compound  symmetry  theory  average optical absorption energy of the F center from EOM-CCSD [eV]  EOM-CCSD energy of the lowest component of the F-centre absorption band [eV]  EOM-CCSD splitting of the F-centre absorption band [eV]
tetragonal Rb2CaF4  I4/mmm, no. 139  EOM-CCSD  3.21  2.95  0.77
CsCl-type RbI  Pm-3m  EOM-CCSD  2.20  2.20  0.00
rock-salt MgO  -  EOM-CCSD  5.72  5.72  0.00